Task: estimate the PBE+U result for FeAl3B6O15 (R3).
Answer: ΔHf -2.9 eV per atom